Calculated properties

ωB97M-V/C-PCM//B3LYP-D4 run on H2SO4 attack on a Ge(OH)3-OGe(OH)3 cluster representing GeO2 with Ge–O bond rupture in aqueous medium, 3 further explicit waters, etchant at 1 mol/L, its parts already together, associative path (remark: this method missed its lab check; in ωB97M-V/SMD it lies below a neighboring minimum, so is no barrier from that side) finished: G_rel of the 2nd TS (H transfer, 25 °C, reference: reactants at infinite separation) = 19.9 kJ/mol, relative Gibbs energy of the third transition state (hydrogen transfer, 25 °C, separated reactants = 0) = 22.3 kJ/mol, G(TS4) − G(separated reactants) for Ge-O cleavage at 25 °C = 19.7 kJ/mol
ωB97M-V/C-PCM//B3LYP-D4 run on the aqueous cleavage of the Si-O bond of Si(OSiH3)3-OH (a cluster model of SiO2) by HF with HCl, 3 further explicit waters, etchant at 1 mol/L, its parts already together, associative path (remark: this method missed its lab check; in ωB97M-V/SMD it lies below a neighboring minimum, so is no barrier from that side) finished: G_rel of the 2nd TS (H transfer, 25 °C, reference: reactants at infinite separation) = 49.3 kJ/mol, relative Gibbs energy of the third transition state (hydrogen transfer, 25 °C, separated reactants = 0) = 36.5 kJ/mol, Gibbs free energy of the fourth transition state (H transfer) relative to the separated reactants at 25 °C = 36.5 kJ/mol
LC-ωPBE-D3(BJ)/SMD//B3LYP-D4 run on aqueous cleavage of the Si-O bond of Si(CH=CH2)(OH)2-OSiH3 (a cluster model of a low-k film or a silane's monolayer) by acid hydrolysis with H3O⁺, 3 further explicit waters, etchant at 1 mol/L, associative path (remark: this method missed its lab check; a structure keeps a stray imaginary mode; probably too high, as the hydronium must stay beside the bond) finished: free-energy change from the separated reactants to the second transition state (Si–O bond scission accompanied by hydrogen transfer) at 25 °C = 88.6 kJ/mol
LC-ωPBE-D3(BJ)/SMD//B3LYP-D4 run on HF attack on a GeH2(SiH3)-OH cluster representing SiGe with Ge–O bond rupture in aqueous medium, 3 further explicit waters, etchant at 1 mol/L, associative path (remark: this method missed its lab check; no saddle was found, so a constrained structure stands in for it) finished: ΔG(isolated reactants → transition state 2) for cleavage of the Ge–O bond at 25 °C = 16.0 kJ/mol
ωB97M-V/SMD//B3LYP-D4 run on HF attack on a B(OH)2-OB(OH)2 cluster representing B2O3 with B–O bond rupture in aqueous medium, 3 further explicit waters, etchant at 1 mol/L, associative path (remark: this method missed its lab check; in ωB97M-V/SMD it lies below a neighboring minimum, so is no barrier from that side) finished: G_rel of the 2nd TS (H transfer, 25 °C, reference: reactants at infinite separation) = 27.4 kJ/mol
ωB97M-V/C-PCM//B3LYP-D4 run on reaction in water of the OH⁻ anion with the silicon nitride model compound Si(NH2)3-NHSi(NH2)3 to break the Si–N bond, 3 further explicit waters, etchant at 1 mol/L, associative path (remark: this method missed its lab check; in ωB97M-V/SMD it lies below a neighboring minimum, so is no barrier from that side) finished: G_rel of the 2nd TS (H transfer, 25 °C, reference: reactants at infinite separation) = 54.5 kJ/mol
PBE0-D3(BJ)/SMD//B3LYP-D4 run on HF attack on a Ge(OH)2F-OGe(OH)3 cluster representing GeO2 with Ge–O bond rupture in aqueous medium, 3 further explicit waters, etchant at 1 mol/L, associative path (remark: this method missed its lab check; in ωB97M-V/SMD it lies below a neighboring minimum, so is no barrier from that side) finished: G_rel of the 2nd TS (H transfer, 25 °C, reference: reactants at infinite separation) = 0.7 kJ/mol, Gibbs free energy of the fourth transition state (H transfer) relative to the separated reactants at 25 °C = 13.1 kJ/mol, G(TS5) − G(separated reactants) for H transfer at 25 °C = 22.0 kJ/mol
ωB97M-V/SMD//B3LYP-D4 run on the aqueous cleavage of the Si-N bond of Si(NH2)2-NH in the ring Si(NH2)2NH(SiH2NH)2 (a cluster model of silicon nitride) by HF2⁻, 3 further explicit waters, etchant at 1 mol/L, associative path (remark: this method missed its lab check; in ωB97M-V/SMD it lies below a neighboring minimum, so is no barrier from that side) finished: G_rel of the 2nd TS (H transfer, 25 °C, reference: reactants at infinite separation) = 39.7 kJ/mol, relative Gibbs energy of the third transition state (hydrogen transfer, 25 °C, separated reactants = 0) = 41.2 kJ/mol
LC-ωPBE-D3(BJ)/SMD//B3LYP-D4 run on Ge–S bond cleavage in GeH2(OH)-SGeH3 (a cluster model of GeS2) by OH⁻ in aqueous solution, 3 further explicit waters, etchant at 1 mol/L, associative path (remark: this method missed its lab check; no saddle was found, so a constrained structure stands in for it) finished: ΔG(isolated reactants → transition state 2) for cleavage of the Ge–S bond at 25 °C = 50.6 kJ/mol
PBE0-D3(BJ)/SMD//B3LYP-D4 run on the aqueous cleavage of the Si-O bond of Si(OH)3-OSiH3 (a cluster model of SiO2) by HF, 3 further explicit waters, etchant at 1 mol/L, associative path (remark: this method missed its lab check; in ωB97M-V/SMD it lies below a neighboring minimum, so is no barrier from that side) finished: G_rel of the 2nd TS (H transfer, 25 °C, reference: reactants at infinite separation) = 40.1 kJ/mol, ΔG(TS3, Si–O cleavage) vs. separated reactants at 25 °C = 44.7 kJ/mol
LC-ωPBE-D3(BJ)/SMD//B3LYP-D4 run on the aqueous cleavage of the Si-Si bond of Si(SiH3)(CH3)(OH)-SiH3 (a cluster model of silicon with carbon) by water, 3 further explicit waters, in pure water, direct path with no adduct (remark: this method missed its lab check; in ωB97M-V/SMD it lies below a neighboring minimum, so is no barrier from that side) finished: ΔG‡ of TS2 (2 H transfers) measured from the separated reactants at 25 °C = 89.6 kJ/mol
r2SCAN-D4/SMD//B3LYP-D4 run on breaking of the Si-N bond by F⁻(aq) in silicon nitride modeled as the cluster Si(NHSiH3)3-NH2, 3 further explicit waters, etchant at 1 mol/L, associative path (remark: this method missed its lab check; in ωB97M-V/SMD it lies below a neighboring minimum, so is no barrier from that side) finished: G_rel of the 2nd TS (H transfer, 25 °C, reference: reactants at infinite separation) = 22.8 kJ/mol
ωB97M-V/C-PCM//B3LYP-D4 run on the aqueous cleavage of the Ge-Si bond of GeH3-SiH3 (a cluster model of SiGe) by water, 3 further explicit waters, in pure water, direct path with no adduct (remark: this method missed its lab check; in ωB97M-V/SMD it lies below a neighboring minimum, so is no barrier from that side) finished: ΔG‡ of TS2 (2 H transfers) measured from the separated reactants at 25 °C = 188.5 kJ/mol
PBE0-D3(BJ)/SMD//B3LYP-D4 run on the aqueous cleavage of the Ge-O bond of GeH2(SiH3)-OH (a cluster model of SiGe) by H3PO4, 3 further explicit waters, etchant at 1 mol/L, associative path (remark: this method missed its lab check; no saddle was found, so a constrained structure stands in for it) finished: ΔG(isolated reactants → transition state 2) for cleavage of the Ge–O bond at 25 °C = 15.1 kJ/mol
ωB97M-V/C-PCM//B3LYP-D4 run on neutral Ge–Si bond hydrolysis in GeH(GeH3)2–SiH3 (SiGe cluster model) in water, 3 further explicit waters, in pure water, direct path with no adduct (remark: this method missed its lab check; in ωB97M-V/SMD it lies below a neighboring minimum, so is no barrier from that side) finished: ΔG‡ of TS2 (2 H transfers) measured from the separated reactants at 25 °C = 203.7 kJ/mol
PBE0-D3(BJ)/SMD//B3LYP-D4 run on aqueous hydrolysis of [B(OH)F2-F]⁻ at its B–F bond with the help of HF, 3 further explicit waters, etchant at 1 mol/L, dissociative path (remark: this method missed its lab check; no saddle was found, so a constrained structure stands in for it) finished: Gibbs free energy of TS2 (B–O bond formation) relative to the separated reactants at 25 °C = 81.5 kJ/mol
ωB97M-V/C-PCM//B3LYP-D4 run on Si–Si bond-breaking reaction in H2O solution between the OH⁻ anion and a corner SiF-Si unit of the H-saturated Si10 cage representing a silicon (111) facet, 3 further explicit waters, etchant at 1 mol/L, associative path (remark: this method missed its lab check; no saddle was found, so a constrained structure stands in for it) finished: G_rel of the second TS (Si–Si bond rupture, 25 °C, zero at the isolated reactants) = -6.5 kJ/mol
DLPNO-CCSD(T)/CBS//B3LYP-D4 plus ωB97M-V/SMD solvation run on H3O⁺-assisted hydrolytic Si–C bond rupture in aqueous medium (Si(CH2SiH3)(OH)2-CH2SiH3 cluster for SiC or SiCO), 3 further explicit waters, etchant at 1 mol/L, direct path with no adduct (remark: this method missed its lab check; no saddle was found, so a constrained structure stands in for it; probably too high, as the hydronium must stay beside the bond) finished: Gibbs energy of the second transition state relative to the separated reactants (Si-O forms and Si-C breaks, 25 °C) = 155.2 kJ/mol
ωB97M-V/C-PCM//B3LYP-D4 run on breaking of the Si-N bond by F⁻(aq) in silicon nitride modeled as the cluster SiF3-NHSiH3, no further explicit waters, etchant at 1 mol/L, associative path (remark: this method missed its lab check; no saddle was found, so a constrained structure stands in for it; with so few waters the separated reactants lie too high, so the etchant seems too reactive) finished: ΔG(isolated reactants → transition state 2) for cleavage of the Si–N bond at 25 °C = 99.8 kJ/mol
LC-ωPBE-D3(BJ)/SMD//B3LYP-D4 run on B-O bond breaking by aqueous HF etchant in a BF2-OSi(OH)3 cluster model of BSG (borosilicate glass), 3 further explicit waters, etchant at 1 mol/L, associative path (remark: this method missed its lab check; no saddle was found, so a constrained structure stands in for it) finished: free-energy change from the separated reactants to the second transition state (B–O bond scission accompanied by hydrogen transfer) at 25 °C = 45.3 kJ/mol
LC-ωPBE-D3(BJ)/SMD//B3LYP-D4 run on aqueous cleavage of the Ge-Si bond of Ge(OSiH3)2(SiH3)-SiH3 (a cluster model of SiGe under its native oxide) by water, 3 further explicit waters, in pure water, direct path with no adduct (remark: this method missed its lab check; in ωB97M-V/SMD it lies below a neighboring minimum, so is no barrier from that side) finished: ΔG‡ of TS2 (2 H transfers) measured from the separated reactants at 25 °C = 157.5 kJ/mol
ωB97M-V/SMD//B3LYP-D4 run on aqueous reaction of the H2PO4⁻ ion with Al(OH)2(H2O)–OSi(OH)3 (a molecular model of aluminum silicate) to cleave the Al–O linkage, 3 further explicit waters, etchant at 1 mol/L, a path on which the metal first binds the new group (remark: this method missed its lab check; in ωB97M-V/SMD it lies below a neighboring minimum, so is no barrier from that side; includes the metal's uptake of water; the metal may hold too few waters; forms with a further bridge, which can be much lower, were left out) finished: G_rel of the 2nd TS (H transfer, 25 °C, reference: reactants at infinite separation) = -26.1 kJ/mol
ωB97M-V/C-PCM//B3LYP-D4 run on H2PO4⁻-mediated hydrolysis of the Si–O linkage in the SiO2 model compound Si(OSiH3)F2-OSiH3 under aqueous conditions, 3 further explicit waters, etchant at 1 mol/L, associative path (remark: this method missed its lab check; in ωB97M-V/SMD it lies below a neighboring minimum, so is no barrier from that side) finished: G_rel of the 2nd TS (H transfer, 25 °C, reference: reactants at infinite separation) = 20.2 kJ/mol, relative Gibbs energy of the third transition state (hydrogen transfer, 25 °C, separated reactants = 0) = 27.0 kJ/mol
r2SCAN-D4/SMD//B3LYP-D4 run on aqueous hydrolysis of the silicon–nitrogen bond by H2O in silicon nitride modeled as the Si(NH2)2F-NHSiH3 cluster, 4 further explicit waters, in pure water, associative path (remark: this method missed its lab check; in ωB97M-V/SMD it lies below a neighboring minimum, so is no barrier from that side) finished: G_rel of the 2nd TS (H transfer, 25 °C, reference: reactants at infinite separation) = 35.6 kJ/mol, free energy of the third transition state (2 hydrogen transfers) relative to the isolated reactants at 25 °C = 28.7 kJ/mol, G(TS5) − G(separated reactants) for H transfer at 25 °C = 7.2 kJ/mol